Simulation summary

Crystal  Functional  Remark  Conduction band offset E_c(top layer) − E_c(bottom layer) [eV]
vertical MoSe2/SnSb2Te4 heterostructure of monolayers  r2SCAN+rVV10 with HSE06 band edges  -  0.608
vertical MoSeTe/HfS2 heterostructure of monolayers  r2SCAN+rVV10 with HSE06 band edges  unreliable, as it has next to no gap  1.329
vertical In2Se3-oct/GeI2 heterostructure of monolayers  r2SCAN+rVV10 with HSE06 band edges  -  -1.732
vertical W0.25Mo0.75Te2/MoSeTe heterostructure of monolayers  r2SCAN+rVV10 with HSE06 band edges  -  -0.242
vertical WSSe/PtSSe heterostructure of monolayers  r2SCAN+rVV10 with HSE06 band edges  -  0.536
vertical arsenene/InSe heterostructure of monolayers  r2SCAN+rVV10 with HSE06 band edges  -  0.455
WTeS on MoTeSe  r2SCAN+rVV10 with HSE06 band edges  -  -0.179
vertical GeI2/GaS heterostructure of monolayers  r2SCAN+rVV10 with HSE06 band edges  -  -0.075
vertical W0.75Mo0.25Se2/WS2 heterostructure of monolayers  r2SCAN+rVV10 with HSE06 band edges  -  0.191
vertical PtTe2/MoS2 heterostructure of monolayers  r2SCAN+rVV10 with HSE06 band edges  -  0.175
HfSeS on MoSi2N4  r2SCAN+rVV10 with HSE06 band edges  -  -1.175
vertical PtSTe/HfSeS heterostructure of monolayers  r2SCAN+rVV10 with HSE06 band edges  -  0.867
vertical W0.75Mo0.25S2/ZrSSe heterostructure of monolayers  r2SCAN+rVV10 with HSE06 band edges  -  1.006
Mo0.5W0.5S2 on ZrSeS  r2SCAN+rVV10 with HSE06 band edges  -  0.828
vertical PtSSe/WSe2 heterostructure of monolayers  r2SCAN+rVV10 with HSE06 band edges  -  -0.336
vertical PtSeTe/ZrSSe heterostructure of monolayers  r2SCAN+rVV10 with HSE06 band edges  unreliable, as it has next to no gap  0.964
vertical MoSeTe/GaS heterostructure of monolayers  r2SCAN+rVV10 with HSE06 band edges  -  0.119
vertical WSSe/MoSe2 heterostructure of monolayers  r2SCAN+rVV10 with HSE06 band edges  -  0.492
phosphorene on CdI2  r2SCAN+rVV10 with HSE06 band edges  -  -0.285
vertical BiOBr/MgAl2Se4 heterostructure of monolayers  r2SCAN+rVV10 with HSE06 band edges  -  -1.602
WSi2N4 on Mo0.5W0.5Se2  r2SCAN+rVV10 with HSE06 band edges  -  0.686
WSeTe on MoTe2  r2SCAN+rVV10 with HSE06 band edges  -  0.497
vertical PtTe2/HfS2 heterostructure of monolayers  r2SCAN+rVV10 with HSE06 band edges  unreliable, as it has next to no gap  0.711
vertical phosphorene/W0.5Mo0.5Se2 heterostructure of monolayers  r2SCAN+rVV10 with HSE06 band edges  -  -0.128
vertical W0.25Mo0.75Te2/HfSe2 heterostructure of monolayers  r2SCAN+rVV10 with HSE06 band edges  -  0.992
vertical PtSSe/MgPSe3 heterostructure of monolayers  r2SCAN+rVV10 with HSE06 band edges  -  -0.296
vertical W0.5Mo0.5S2/GeSe heterostructure of monolayers  r2SCAN+rVV10 with HSE06 band edges  -  -0.771
vertical WTe2/PtTeSe heterostructure of monolayers  r2SCAN+rVV10 with HSE06 band edges  -  0.673
WSe2 on GeH  r2SCAN+rVV10 with HSE06 band edges  -  -0.356
BiOI on WS2  r2SCAN+rVV10 with HSE06 band edges  -  -0.964
vertical GaSe/PbFI heterostructure of monolayers  r2SCAN+rVV10 with HSE06 band edges  -  0.865
In2Se3-oct on MoO3  r2SCAN+rVV10 with HSE06 band edges  unreliable, as it has next to no gap  1.006